First-principles data

- Ni3Si (#221), L1_2 phase, under uniaxial tensile stress along [111]: r2SCAN E_strain at tensile strain ε = 1% 1.3 meV per atom, E_strain at tensile strain ε = 2.5% 7.3 meV per atom, E_strain at tensile strain ε = 5% 27.1 meV per atom, E_strain at tensile strain ε = 7.5% 57.0 meV per atom
- SiC (#186), polytype 6H, tensile axis [2-1-10], other σ_ij = 0: r2SCAN E_strain at tensile strain ε = 1% 1.6 meV per atom, E_strain at tensile strain ε = 2.5% 9.5 meV per atom, E_strain at tensile strain ε = 5% 36.4 meV per atom, E_strain at tensile strain ε = 7.5% 77.8 meV per atom, E_strain at tensile strain ε = 10% 131.6 meV per atom, E_strain at tensile strain ε = 12.5% 195.3 meV per atom
- Ru (#194), ordered substitutional alloy with Y occupying 1/16 of the Ru sites, Ru15Y (P-6m2), uncharged cell, stretched in the [0001] direction with all other strains free to relax: r2SCAN (remark: run without spin, though a magnetic state lies lower at the highest stress) E_strain at tensile strain ε = 15% 258.2 meV per atom, E_strain at tensile strain ε = 17.5% 317.0 meV per atom, E_strain at tensile strain ε = 20% 374.5 meV per atom
- BN (#194), layered hexagonal polymorph, sheared along [-12-10] on (10-10) planes, other stresses relaxed: r2SCAN+rVV10 deformation energy (1.4% strain in shear) 2.0 meV per atom
- Sn (#141), white-tin-type structure, (010)[001] shear, other stresses relaxed: r2SCAN deformation energy (7.9% strain in shear) 12.8 meV per atom, deformation energy (8.8% strain in shear) 14.6 meV per atom, deformation energy (10.5% strain in shear) 17.6 meV per atom
- InSb (#216), fully relaxed (111)[-1-12] shear deformation: r2SCAN deformation energy (1.4% strain in shear) 0.4 meV per atom, deformation energy (3.5% strain in shear) 2.5 meV per atom, deformation energy (7% strain in shear) 10.3 meV per atom, deformation energy (10.5% strain in shear) 23.7 meV per atom, deformation energy (14% strain in shear) 43.0 meV per atom, deformation energy (17.5% strain in shear) 67.9 meV per atom
- Be (#194), [10-10] tensile deformation with full transverse and shear relaxation: r2SCAN E_strain at tensile strain ε = 15% 137.6 meV per atom, E_strain at tensile strain ε = 17.5% 176.3 meV per atom, E_strain at tensile strain ε = 20% 215.8 meV per atom, E_strain at tensile strain ε = 22.5% 255.2 meV per atom, E_strain at tensile strain ε = 25% 294.1 meV per atom, E_strain at tensile strain ε = 27.5% 332.1 meV per atom
- Ge (#227), ordered substitutional alloy with Sb occupying 1/16 of the Ge sites, Ge15Sb (R3m), uncharged cell, stretched in the [111] direction with all other strains free to relax: r2SCAN E_strain at tensile strain ε = 15% 139.7 meV per atom, E_strain at tensile strain ε = 17.5% 181.8 meV per atom, E_strain at tensile strain ε = 20% 224.5 meV per atom, E_strain at tensile strain ε = 22.5% 262.7 meV per atom